First-principles data

Compound; Symmetry; System; Method; Remark; Result; lab value
epsilon-dititanium nitride; -; -; r2SCAN+SOC; -; density of states within about 0.4 eV of the Fermi level 0.470 states/eV per atom; -
alpha-iron disilicide; -; -; r2SCAN; -; energy of formation -0.21 eV/atom; formation enthalpy -77.8 kJ/mol (tetragonal)
Sn₃S₄Se₂; -; free-standing 2D crystal; HSE06; -; "theoretical widest gap near the Fermi level 2.028 eV; theoretical gap between filled and empty levels 2.028 eV"; -
monoclinic Ba₃In₄Ge₂ (010) surface; C2/m; thickness t = 7.1 Å; HSE06; -; work function 2.99 eV; -
monoclinic arsenic(III) oxide (As₂O₃); C2; tin at the arsenic position, 1 out of 12; LDA; doubtful: it includes the strain energy of another functional's geometry; substitution energy 0.69 eV; -
tetragonal Tl₂ZnSnSe₄; I-42m; cadmium at the zinc position, 1 out of 4; LDA; doubtful: it includes the strain energy of another functional's geometry; substitution energy 0.23 eV; -
trigonal Hf₃TaS₇Se; P3m1; bromine at the sulfur position (site 4 of 7), 1 out of 28; LDA; doubtful: the average over energy may be far from the value at the Fermi level itself, and can even change the other way; density of states within about 0.4 eV of the Fermi level 0.187 states/eV per atom; -
trigonal In₃PSb₂; P-3m1; -; r2SCAN; -; "lattice constant a 4.070 Å; lattice constant c 10.73 Å"; -
KVCl6; F-43m; (110) surface, 6.8 Å film; r2SCAN+D3(BJ)-ATM; -; surface energy 0.11 J/m2; -
TiSn4Se10; P-3m1; -; HSE06+D3(BJ); -; energy of formation -0.59 eV/atom; -
silver nickelate (AgNiO₂); -; slab model of the (001) surface, ≈7-Å-thick layer with the outermost Ag substituted by Na, indices in the ordered crystal's lattice basis; r2SCAN; doubtful; ionization energy 4.22 eV; -
tetragonal MnCo₄Ge₆ (001) surface; I-42m; thickness t = 4.3 Å; HISS; -; "density of states within about 0.2 eV of the Fermi level 0.202 states/eV per atom; spin polarisation near the Fermi level 16.58 %; largest spin moment on one atom 4.677 μB"; -